Computed values

crystal  case  theory  remark  ¹⁷O quadrupole coupling constant (C_Q) [MHz]
InGaZnO₄ (amorphous, low density, 5.24 g/cm³)  O atom (bonded to 2 In, 1 Ga and 1 Zn at 2.08 to 2.33 Å), pristine, quenched model 1  LAK on r2SCAN geometries  such values missed their lab check; a learned potential made the glass  -3.00